Calculated properties

Task: estimate the r2SCAN on r2SCAN+rVV10 geometries result for a surface Mg atom (bonded to 4 O, and to 2 F of the adsorbate; 0.2 Å above the adsorbate-free surface's top heavy atom) beside reacted F2 (split into 2 × F (on Mg)) on clean MgO(100) slab (areal coverage of 0.71 per square nanometer) (remark: other products may be lower).
Answer: Mg Bader charge (ground state) 1.70 e and Bader atomic charge q(Mg) in the core-hole final state, hole charge counted 2.30 e